Calculated properties

HgPuS<sub>2</sub>O<sub>8</sub> in C2/m, monoclinic
functional: r2SCAN+rVV10
N(E<sub>F</sub>) including spin-orbit coupling: 0.14 per eV per atom